{"compound": "AuNa2As", "space_group": "#63", "method": "r²SCAN+rVV10", "density ρ [g cm⁻³]": 6.01, "ΔE vs. competing phases [meV atom⁻¹]": -80, "cohesive energy [eV/atom]": 2.84}
{"compound": "PbHf(BO3)2", "space_group": "R-3", "method": "r²SCAN", "B0 [GPa]": 116}
{"compound": "spinel MgLu2Se4", "method": "r²SCAN+rVV10", "static k value": 11.9}
{"compound": "CaSmCuCoO6", "space_group": "Cm", "method": "r²SCAN", "remark": "4f moments left out", "net magnetization [μB/atom]": 0.30}
{"compound": "Ca2AgCl5", "space_group": "Cm", "method": "r²SCAN+rVV10", "net magnetization [μB/atom]": 0.00}
{"compound": "cubic barium fluoride", "method": "r²SCAN", "wavenumber of the softest optical phonon [1/cm]": 185, "width of the negative-permittivity region between 30 and 330 cm⁻¹ [1/cm]": 145}
{"compound": "SrNiH3", "space_group": "Pm-3m", "method": "r²SCAN", "net magnetization [μB/atom]": 0.00}
{"compound": "ZrTe3Cl6", "space_group": "P2", "method": "HSE06+D3", "net magnetization [μB/atom]": 0.00}
{"compound": "Cr3Si-type Nb3Sb", "method": "r²SCAN", "solar absorptance of a flat surface [%]": 40, "plasmonic figure of merit −ε′/ε″ at 633 nm": 0.00, "reflectance at 633 nm [%]": 56, "daylight transmittance at a film thickness of 10 nm [%]": 14, "polarised reflectance contrast ΔR at 633 nm [points]": 0, "mean interband contribution to Im ε between 800 and 2500 nm": 49.8}
{"compound": "germanium difluoride", "space_group": "#62", "method": "DD-r²SCANH with spin-orbit coupling", "offset of the lowest direct gap above the band gap computed with DD-r²SCANH [eV]": 0.34}
{"compound": "OsPbTl2O6", "space_group": "#148", "method": "Boltzmann transport with scattering in proportion to the density of states (r²SCAN's bands fitted to HSE06's, with spin-orbit coupling)", "Seebeck coefficient α (no doping, 600 K, 1/τ ∝ DOS) [μV/K]": 340, "thermopower at 600 K for electron doping of 10²¹ cm⁻³ in the DOS scattering model [μV/K]": -95, "Seebeck coefficient at 600 K and a hole concentration of 10²¹ cm⁻³ with a scattering rate proportional to the density of states [μV/K]": 18}
{"compound": "Os2KSi2", "space_group": "#139", "method": "r²SCAN", "density ρ [g cm⁻³]": 8.49, "ΔE vs. competing phases [meV atom⁻¹]": 222, "cohesive energy [eV/atom]": 5.36, "electronic density of states at the Fermi level N(EF) [per eV per atom]": 0.49}
{"compound": "SrO2C2N2", "space_group": "#43", "method": "r²SCAN", "E_f [eV/atom]": -1.26}
{"compound": "Ru2NbLi", "space_group": "#225", "method": "PBEsol with the coupling to phonons", "electronic heat capacity coefficient γel [mJ/(mol K²)]": 16.63}
{"compound": "HgAg2CaCl6", "space_group": "#148", "method": "r²SCAN+rVV10", "E_f [eV/atom]": -1.32}
{"compound": "Bi2Rh3Se2", "space_group": "#12", "method": "r²SCAN", "E_f [eV/atom]": -0.37}
{"compound": "CrTlGeS4", "space_group": "#10", "system": "double counting: following, kelvin: 600", "method": "PBEsol+DMFT at 600 K, paramagnetic", "paramagnetic DMFT band gap [eV]": 0.7, "largest long-lived local moment along one axis in paramagnetic DMFT [μ_B]": 3.1, "largest instantaneous local magnetic moment along one axis from DMFT [μ_B]": 3.29}
{"compound": "In2BaSe4", "space_group": "#62", "method": "r²SCAN+rVV10", "largest principal effective mass of holes [mₑ]": 3.55, "VB1–VB2 splitting at the VBM [eV]": 0.00, "minimum energy separation to the next conduction band for states near the CBM [eV]": 0.30, "smallest separation ΔE_min to the next band for near-edge hole states [eV]": 0.00, "energy separation between the CBM and the opposite-spin conduction band edge [eV]": 0.00, "energy separation between the VBM and the opposite-spin valence band edge [eV]": 0.00}
{"compound": "Zr2VO9P", "space_group": "#39", "method": "GGA-PBEsol", "net magnetization [μB/atom]": 0.00}
{"compound": "Au3Ti", "space_group": "#59", "method": "r²SCAN", "net magnetization [μB/atom]": 0.00}
{"compound": "AlIrMgLi", "space_group": "#216", "method": "GGA-PBEsol", "electrical resistivity at 300 K [μΩ-cm]": 5.9}
{"compound": "ZrHfO2Se2", "space_group": "#160", "method": "r²SCAN", "density ρ [g cm⁻³]": 6.87, "ΔE vs. competing phases [meV atom⁻¹]": 91, "cohesive energy [eV/atom]": 6.40}
{"compound": "SnK2I4", "space_group": "#12", "method": "r²SCAN", "average volume per atom [Å³/atom]": 49.3}
{"compound": "SnMgSe2", "space_group": "#166", "method": "the Wannier-Mott model (on r²SCAN's masses and permittivity)", "Wannier-Mott exciton radius [Å]": 53.3, "Wannier-Mott exciton binding energy [eV]": 0.013}